Simulation summary

At the r²SCAN level, monoclinic Sc3Ir2Cu (space group P2/m) shows an average volume per atom of 17 Å3/atom.

At the SevenNet-l3i5 (machine-learned potential) level, monoclinic ZrV6Fe2 (space group C2/m) shows an average volume per atom of 14 Å3/atom.

At the GGA-PBEsol level, cubic GdCu2 (space group Fd-3m) shows an average volume per atom of 17 Å3/atom.

At the r²SCAN level, Ga4PSb3 (space group P-43m) shows an average volume per atom of 27 Å3/atom.

At the HSE12s level, trigonal FeCo3Ni8 (space group P-31m) shows an average volume per atom of 13 Å3/atom.

According to GGA-PBEsol, Y3Pb2Si2 (space group P-1) has an average volume per atom of 24 Å3/atom.

At the GGA-PBEsol level, CsCdBrCl2 (space group P4/mmm) shows an average volume per atom of 30 Å3/atom.

According to r²SCAN, Zr5Sc3Pb8 (space group Cm) has an average volume per atom of 25 Å3/atom.

According to SevenNet-l3i5+D3(BJ) (machine-learned potential), triclinic CsLiTeBr5Cl (space group P1) has an average volume per atom of 37 Å3/atom.

According to MACE-MPA-0 (machine-learned potential), rhombohedral WCo (space group R-3m) has an average volume per atom of 14 Å3/atom.

According to GGA-PBEsol, W5As4 (space group I4/m) has an average volume per atom of 17 Å3/atom.

According to MACE-MPA-0 (machine-learned potential), cubic FeCoNi6 (space group Fm-3m) has an average volume per atom of 11 Å3/atom.